| formula | symmetry | theory | remark | magnetic moment [μB per atom] |
|---|---|---|---|---|
| InGa2AlO6 | Pmma | r²SCAN | - | 0.0 |
| Ni7S16 | R-3 | r²SCAN | the magnetic order is undecided | 0.1 |